Calculated properties

When an O atom (bonded to 4 Zn; 2.78 Å from the defect) at an O vacancy holding one H (charge -1; as H on metal; the missing O was bonded to 1 In, 1 Ga and 1 Zn; nearest metals Ga at 1.4 Å, In at 1.7 Å, Zn at 2.2 Å, Zn at 3.3 Å and In at 3.5 Å) in a-InGaZnO4 is calculated with DFT (r2SCAN) (remark: not checked against measurements; a learned potential made the glass; metals trap two of the electrons, and in HSE06 such forms are almost never as stable as charge +1; without the cell's charged background, about 0.2 eV higher per unit of positive charge; with the core hole its sign may differ), the initial-state O 1s binding-energy shift (relative to its element's mean in the defect-free film) is 0.19 eV and the initial-state O 1s binding-energy shift (relative to the same atom without the defect) is 0.00 eV.